Calculated properties

According to r2SCAN meta-GGA, the zirconium tantalum osmium silicide Zr3TaOs3Si2 in P-62m, No. 189 has a formation energy of -0.7 eV per atom.
At the r2SCANh level, the potassium iridium indium hydride K2IrInH6 in Fm-3m, No. 225 shows a formation energy of -0.3 eV per atom.
According to r2SCAN meta-GGA, the lithium tantalum tungsten oxide LiTaWO6 in C2/m, No. 12 has a formation energy of -2.6 eV per atom.
At the DFT (PBE) level, PbCl3 in R-3 shows a formation energy of -0.8 eV per atom.
According to DFT (PBE), the sodium indium oxide Na3InO3 in P-1, No. 2 has a formation energy of -1.4 eV per atom.
At the r2SCAN meta-GGA level, the palladium copper germanide Pd2CuGe in Fm-3m, No. 225 shows a formation energy of -0.3 eV per atom.
According to r2SCAN+rVV10, the vanadium tungsten oxide VWO4 in C2/m, No. 12 has a formation energy of -2.5 eV per atom.
According to r2SCAN meta-GGA, CaLa2Al in Cmcm has a formation energy of -0.2 eV per atom.
According to r2SCAN meta-GGA, the scandium hafnium boride ScHfB in P-3m1, No. 164 has a formation energy of -0.5 eV per atom.
At the r2SCAN+rVV10 level, CuTiS2 in R3m shows a formation energy of -1.1 eV per atom.
At the r2SCAN+D4 level, P4N3Cl11 in R3 shows a formation energy of -0.8 eV per atom.
At the r2SCAN+rVV10 level, NaEuGaF6 in P3 shows a formation energy of -3.4 eV per atom.